compound	symmetry	system	theory	remark	result
Ga1 In2 Se3	-	atomically thin sheet	hybrid DFT (HSE06)	doubtful: it includes the strain energy of another functional's geometry	energy of mixing from GaSe and InSe as such sheets 5.107 meV/atom
Ga1 Hg1 In1 Te4	#82	-	AM05	-	hole mass (harmonic mean over directions) 0.147 m_e
Cr	Im-3m	(111) surface, 9.9 Å film	DFT-PBE	doubtful	mean distance to the nearest neighbour 2.324 Å; distance between the film's outermost nuclei 8.558 Å; shortest distance between two atoms 2.208 Å
CuBiOTe	P4/nmm	(100) surface, 6.1 Å film	DFT-PBE	-	mean distance to the nearest neighbour 2.386 Å; distance between the film's outermost nuclei 4.550 Å; shortest distance between two atoms 2.172 Å
TiSiN2O	Cc	-	DFT-PBE	-	energy of formation -1.72 eV/atom
Mo1 Si8 Ti3	#21	-	DFT-PBEsol	-	density of states within about 0.4 eV of the Fermi level 0.319 states/eV per atom
Nb2 S5 Se1 Te2 W2	#6	-	PBE+D3(BJ)	-	energy of formation -0.79 eV/atom
Al3 Rh1	#221	-	DFT (LDA)	-	density of states within about 0.4 eV of the Fermi level 0.313 states/eV per atom
Ge2 Sb1 Ta1	#160	(11-20)-oriented surface, 5.5 Å film	DFT-PBE	-	work function 4.30 eV
ordered AlSb0.6As0.4	#44	-	DFT-PBEsol	-	lattice constant a 4.225 Å; lattice constant b 21.10 Å; lattice constant c 5.966 Å; density 4.059 g/cm³; mean distance to the nearest neighbour 2.530 Å; mean distance from Sb to its 4 nearest neighbours 2.652 Å
ordered InP0.5Sb0.5	#160	point defect P_In⁰ (next to 3 P and 1 Sb), 28-atom cell	DFT-PBEsol	-	density of states within about 0.4 eV of the Fermi level 0.122 states/eV per atom
Sn2GeSi7	Imm2	-	hybrid DFT (HSE06)	-	calculated widest gap near the Fermi level 0.495 eV; calculated gap between filled and empty levels 0.495 eV